First-principles data

DFT-PBE predicts that Cs₂BrI (P4/mmm) has a bulk modulus of 9 GPa.
DFT-r2SCAN predicts that a sheet of cadmium(II) fluoride (biaxial in-plane strain ε = +3%) has a mean in-plane stress, positive in tension of 1.769 N/m.
DFT-PBE predicts that high-temperature tetragonal niobium oxide phosphate (applied [001]–[100] shear of +2.25%) has a mean distance to the nearest neighbour of 1.603 Å, a shortest distance from O to its first shell of neighbours of 1.540 Å and a longest distance from O to its first shell of neighbours of 1.760 Å.
DFT (LDA) predicts that Ge₂Bi₂Te₅ (Cm) has a volume of 31.0 Å³/atom.